DFT results

According to PBEsol+DMFT, YMnCuP2 (I-4m2) (remark: not the ground state) has a largest paramagnetic-state d-shell local moment at long times of 1.782 μB and a largest instantaneous d-shell magnetic moment of 2.433 μB.
At the r2SCAN level, La2PbSnO6 (R3) shows a CBM effective mass of 1.47 m_0.
According to mBEEF, SrYMg4Pt2 (Amm2) (remark: doubtful: it includes the strain energy of another functional's geometry) has a formation enthalpy of -0.70 eV per atom.
At the MACE-MPA-0 (machine-learned potential) level, MgCu3S2Se2 (R3m) shows an atomic volume of 20.8 Å³ per atom.
According to r2SCAN, Ag4Au5Zn (P2/m) has a DOS near E_F (about ±0.2 eV) of 0.263 states/eV per atom.
According to MS2, MnZrO3 (R3c) has a largest local spin magnetic moment μ_spin of 4.429 μB.
According to r2SCAN, Lu4PAsSb2 (P2/m) has an atomic volume of 24.9 Å³ per atom.
At the HSE06 level, Al5PtNi2 (I4/mmm) shows a calculated VBM–CBM gap of 0.00 eV.
According to r2SCAN, pyrochlore Bi2Sn2O7 (Fd-3m) has an absorption edge at α = 10 μm⁻¹ of 4.005 eV, a spectral reflectance at 589 nm of 17.20 %, a refractive index at a wavelength of 589 nm of 2.417, an extinction coefficient k at 589 nm of 0.000, a refractive index at a wavelength of 193 nm of 2.073 and an extinction coefficient k at 193 nm of 2.015.
At the MACE-MPA-0 (machine-learned potential) level, PtCo3Al4 (P4/mmm) shows a lowest Γ-point phonon frequency excluding acoustic modes (imaginary reported as negative) of 75.62 1/cm.
At the r2SCAN+D3(BJ) level, ZrPtSSe3 (Cm) shows an absorption edge at α = 10 μm⁻¹ of 1.355 eV, a spectral reflectance at 589 nm of 39.69 %, a refractive index at a wavelength of 589 nm of 3.465, an extinction coefficient k at 589 nm of 1.745, a refractive index at a wavelength of 193 nm of 1.706 and an extinction coefficient k at 193 nm of 1.831.
At the r2SCAN level, Fe2Ni9Sn (P4/mmm) shows a DOS near E_F (about ±0.4 eV) of 0.564 states/eV per atom, a spin polarization near E_F of -49.69 %, a largest local spin magnetic moment μ_spin of 3.214 μB and an orbital moment m_orb of the most strongly magnetic element of 0.036 μB.
At the SevenNet-l3i5 (machine-learned potential) level, Ni4Ag (I4/m) shows an atomic volume of 12.2 Å³ per atom.
At the PBEsol level, SiSe2 (C2/m) shows a Hill-averaged shear modulus G_H of 29.94 GPa, an E_Hill of 76.19 GPa, a ν_H of 0.272, a longitudinal wave speed c_L in a polycrystal of 4.354 km s⁻¹, a S-wave velocity of the polycrystalline material of 2.435 km s⁻¹ and an elastic Debye temperature θ_D of 295.4 K.
According to rev-vdW-DF2, SnSc2Se4 (R-3m) has a calculated VBM–CBM gap of 0.69 eV.
According to PBEsol, Ba2TlNbO6 (Fm-3m) has an atomic volume of 14.8 Å³ per atom.